Within PBEsol, La₂CaO₂ in I4/mmm is found to have an E_form of -2.25 eV/atom. Within r2SCAN, Au3Ti10N9 in P-3m1 (rich: N) is found to have an E_surf for the lowest-energy termination of the most easily formed face in the N-rich limit of 0.89 J m⁻² and a WF of the most easily formed facet in its most stable termination at the nitrogen-rich chemical potential limit of 4.89 eV. Tl3PaF8 in Pm-3m was studied in PBE0, where its computed band gap E_g equals 5.31 eV. NbInO₃ in Pm3̄m was studied in r2SCAN, where its net magnetization equals 0.00 μB per atom. MnYGe in P6̄2m was studied in r2SCAN, where its E_form equals -0.69 eV/atom. Within r2SCAN, the (10-14) surface of Ba3B2Te6 in R-3c is found to have a surface energy of 0.24 J m⁻². The (213̄1) surface plane of BeMn₁₅VNb₁₅ in R3m (NSP calculation) was studied in r2SCAN, where its surface energy equals 3.06 J m⁻². Within r2SCAN, Sn₂Sc₆B in Fm3̄m is found to have a bulk modulus B of 74 GPa.